Simulation summary

## a shorted capacitor of wurtzite Al0.67Sc0.33N (0001) between Ti-ended TiN(111) electrodes, 8 cation planes thick, ordered alloy with zigzag chains of the rarer cation, rock-salt TiN strained to fit the film, abrupt single-domain model, with Nb in place of the metal of the electrode's first plane at its top interface, polarized toward the top interface
RPBE on r2SCAN+rVV10 geometries results
remark: the same calculation in HSE06 missed its lab check; the electrode is strained by up to 5.6%
EC − EF at the interface that the polarisation points away from: 0.60 eV
electron Schottky barrier height with polarization pointing toward the interface: 1.50 eV
hole barrier height for polarization directed away from the interface: 2.43 eV
p-type Schottky barrier with polarisation pointing towards the interface: 1.54 eV

## wurtzite AlN in P63mc, K on Al's site, net spin 0 μB at charge 0 and 1 μB at charge -1
HISS results
remark: the spin is unsure; may be a broken-symmetry spin state
ΔQ in the one-dimensional configuration coordinate diagram (0/-1): 1.85 amu^½ Å
largest atomic displacement between the 0 and -1 charge states: 0.19 Å

## boron nitride in F-43m, cubic, Si on the B site next to a N vacancy, charge -1, spin 1/2, about C1 symmetry, nucleus: B with 4 N at 1.55 to 1.57 Å, 2.48 Å from the atom with the most spin
HSE06 results
remark: in a test radical the isotropic part was over 25% off the all-electron value
boron-11 hyperfine tensor eigenvalue closest to zero: 11.1 MHz
intermediate-magnitude principal value of the ¹¹B hyperfine tensor: 11.5 MHz
boron-11 HFC principal value (largest in magnitude): 17.0 MHz
core-polarization correction to the ¹¹B Fermi-contact hyperfine coupling: -1.48 MHz

## bare rutile TiO2(110), surface Ti atom (bonded to 5 O, and to N of the adsorbate; 1.2 Å below the adsorbate-free surface's top heavy atom; one of 2 alike) beside the adsorbed product of the step N2H4 → NHNH2* + H* (N2H4 dissociates at a bond to H), coverage 0.87 per nm²
PBEsol ΔSCF on r2SCAN+rVV10 geometries results
remark: its calibration, in a metal, may not carry over; the product may have lower forms; less sure for a transition metal in a compound
Ti 2p3/2 core-level binding energy (CLBE, from the surface's pre-adsorption vacuum level, aligned to one measured peak): 463.20 eV

## β-Ga2O3 in C2/m, Ca on Ga's site next to a vacancy of Ga, on the Ga site with 4 O neighbours at a mean 1.84 Å and the Ga site with 6 O neighbours at a mean 2.00 Å, net spin 0 μB at charge -2 and 1 μB at charge -3, in a metastable form at charge -2
DD-r2SCAN results
remark: one charge is never the lowest (negative U); may be a broken-symmetry spin state; the pair isn't bound at some charges; an unsure charge correction; the host also self-traps holes; such values missed their lab check
Eem^vert (h⁺ capture, initial q = -3): 1.13 eV
E_abs for hole photoemission to the valence band from q = -2 (vertical): 3.93 eV

## wurtzite gallium nitride, As on the N site next to interstitial N, net magnetization 0 μB (q = +1), 1 μB (q = 0), metastable geometry for q = +1
r2SCAN results
remark: the pair isn't bound at some charges; such energies were too low in their lab check
vertical emission energy for radiative capture of an electron by the defect in charge state +1: 0.94 eV
vertical absorption energy for exciting an electron from the defect at charge 0 to the conduction band: 1.78 eV
Eem^vert (h⁺ capture, initial q = 0): 0.59 eV
E_abs for hole photoemission to the valence band from q = +1 (vertical): 1.43 eV

## wurtzite zinc oxide, Re on the Zn site, charge +3, spin 1, about C3v symmetry, nucleus: Zn with 4 O at 1.90 to 2.23 Å, 3.11 Å from the atom with the most spin, mean of 3 alike
r2SCAN on HSE06 geometries results
quadrupole coupling constant of ⁶⁷Zn: 43.5 MHz
spin density integrated over the atom's Voronoi cell: 0.012 electrons

## reaction SiH2Cl2* → SiH2Cl* + Cl* on Si-terminated MnP-type RhSi(011) (axes b < a < c) precovered with 4.4 PF3 per nm², in-plane cell area 1.58 nm²
rev-vdW-DF2 results
remark: not checked against measurements
energy of reaction with all species adsorbed separately: -0.43 eV

## surface reaction AlI3(ads) → AlI2(ads) + I(ads) on Al/Rh-terminated RhAl(110) initially covered with 11.9 F adatoms per nm², in-plane cell area 1.01 nm²
r2SCAN+rVV10//rev-vdW-DF2 results
remark: the same calculation in rev-vdW-DF2 missed its lab check on clean surfaces' barriers; the layer has a lower arrangement that the search missed; the saddle has no imaginary mode on a rigid slab; the surface itself rearranges; counts from the reactant's rearranged layer; may include a further rebuilding of the surface; any barrier to entering the layer is left out
apparent activation energy relative to the gas-phase reactant: -3.06 eV

## HCHO* → HCO* + H* on Mo(110) precovered with 8.9 Cl/nm², in-plane cell area 1.12 nm²
RPBE//rev-vdW-DF2 results
remark: the layer rearranges into a higher form than its reference, and a lower one may exist; any barrier to entering the layer is left out
apparent activation energy relative to the gas-phase reactant: 1.28 eV

## SiO2 over Si3N4, Si atom (bonded to 3 N at 1.72 to 1.79 Å and 1 Si at 2.29 Å; bonded to the added Si; 6.2 Å into the amorphous Si3N4 from the interface) at interstitial Si (charge -2; 5.8 Å into the amorphous Si3N4 from the interface) in a stack
r2SCAN ΔSCF on HSE06 geometries results
remark: atoms' shifts narrowly missed their lab check; one small model of the interface; includes a wider rearrangement of the stack; a bond of the stack has broken; the frozen core made Si's shifts 12% too large in test molecules
Si 2p chemical shift relative to the same atom in the absence of the defect: -1.69 eV

## complex of ZrF3 with SiCl3F produced in the gas-phase abstraction reaction between ZrF4 and SiCl3, in the doublet electronic state
ωB97X-D3(BJ) results
α minus β electron population on the first reactant's atoms: 0.11